Ziman's formula (on r2SCAN's electron-phonon coupling, with PBEsol's spin-orbit correction) predicts that ordered Ta0.5Nb0.5 in Pm-3m, #221 (spin-orbit: if heavy) has a rise of the phonon-limited resistivity with temperature at 300 K in r2SCAN, with any correction for spin-orbit coupling of 0.353 % per K.
r2SCAN+rVV10 gives the (2 1 0) RbIO2F2 surface in Pca21, #29 an ionization potential of 7.12 eV.
Boltzmann equation in PET-MAD, on a structure that the potential relaxed and DFT didn't gives CuCd2GaSe4 in I-42m, #121 (temperature: 300, grain: 20) a share of the lattice thermal conductivity that is tunnelling between modes at 300 K by the Boltzmann equation in a learned potential of 3.07 %, a share of the heat-carrying phonons' scattering that is by four-phonon collisions at 300 K by the Boltzmann equation in a learned potential of 16.5 %, a free path beyond which half of the heat is carried at 300 K by the Boltzmann equation in a learned potential of 109.0 nm, a lattice thermal conductivity along a at 300 K by the Boltzmann equation in a learned potential of 3.86 W/(m K), a lattice thermal conductivity along b at 300 K by the Boltzmann equation in a learned potential of 3.86 W/(m K) and a lattice thermal conductivity along c at 300 K by the Boltzmann equation in a learned potential of 3.87 W/(m K).
HSE predicts that Sr2MgH6 in P-3m1 has a calculated least direct gap of 4.15 eV.
r2SCAN+U predicts that MgVO3 in Cmcm (remark: without scattering by spins) has a lattice thermal conductivity along a at 300 K by the Boltzmann equation in r2SCAN+U of 14.74 W/(m K), a lattice thermal conductivity along b at 300 K by the Boltzmann equation in r2SCAN+U of 10.12 W/(m K), a lattice thermal conductivity along c at 300 K by the Boltzmann equation in r2SCAN+U of 14.03 W/(m K), a lattice thermal conductivity in its best direction at 300 K by the Boltzmann equation in r2SCAN+U of 14.74 W/(m K) and a mean lattice thermal conductivity with one isotope of each element at 300 K by the Boltzmann equation in r2SCAN+U of 13.04 W/(m K).
r²SCAN predicts that PrInO3 in Pnma has a bulk modulus of 162 GPa.
r2SCAN with the gap of HSE06, with independent particles gives In2GeS in I-42d, #122 a highest principal long-wave refractive index of 3.49 and an energy of the single oscillator that stands for its dispersion of 2.2 eV.
AMSET without the carriers' screening of phonons (r2SCAN's bands fitted to HSE06's, with spin-orbit coupling) predicts that ZnSb2O6 in P42/mnm, #136 has a mobility of electrons at 900 K by AMSET of 21 cm²/(V s), a peak power factor with electrons at 900 K by AMSET of 2.8 μW/(cm K²), a Seebeck coefficient with 10¹⁹ electrons per cm³ at 900 K by AMSET of -254 μV/K, a peak figure of merit with electrons at 900 K for an assumed lattice of 0.20, a mobility of electrons at 900 K by AMSET along the second-best axis of 20 cm²/(V s) and a rate at which polar phonons scatter electrons in the pure crystal at 900 K of 287.9 per ps.
r²SCAN gives Ho2Ir2Zn in Immm, #71 a density of 13.23 g/cm³, an energy above competing phases of -40 meV/atom and a states at Fermi level of 0.45 per eV per atom.
Boltzmann equation in r2SCAN+U, with Bi's mass set to 70 predicts that Bi2FeGaO6 in P1, #1 (temperature: 300, mass of: Bi, mass: 70.0) has a mean width of the phonons, as a share of their frequency, at 300 K by the Boltzmann equation in r2SCAN+U, with one element's mass changed of 7.55 %, a share of the lattice thermal conductivity that is tunnelling between modes at 300 K by the Boltzmann equation in r2SCAN+U, with one element's mass changed of 28.28 %, a share of the heat-carrying phonons' scattering that is by four-phonon collisions at 300 K by the Boltzmann equation in r2SCAN+U, with one element's mass changed of 22.3 % and a free path beyond which half of the heat is carried at 300 K by the Boltzmann equation in r2SCAN+U, with one element's mass changed of 15.9 nm.
HSE predicts that Cu2HgO2 in P43212, #96 has a calculated band gap of 1.22 eV.
HSE gives La3AsO7 in Cmcm, #63 a magnetic moment of 0.00 μB/atom.
r2SCAN+rVV10 predicts that Ta3Te4Se2 in C2/m has a volume of 25.4 Å³/atom.
r²SCAN predicts that the (2 0 1) Ta4GaSi surface in P4/mcc, #124 has a work function of 3.99 eV.
r²SCAN gives Mg14AgIn in P4/mmm, #123 a volume of 21.7 Å³/atom.
r2SCAN+rVV10 predicts that MgCd4TeS4 in I-4, #82 has a bulk modulus of 57 GPa.